Calculated properties

compound, symmetry, theory, heat of formation [eV atom⁻¹], observed
Ag3Zr2O6, P63/mcm, r²SCAN, -2.00, -
U4Hf5P10, C2/m, r²SCAN, -1.32, -
GdAlO3 perovskite, -, HSE, -3.40, "formation enthalpy -1785 kJ/mol, or -3.7001 eV/atom (perovskite, 298 K)"
N-Nb2O5, -, rev-vdW-DF2, -2.79, Nb2O5 (phase not stated): formation enthalpy -463.2 kcal/mol (298 K)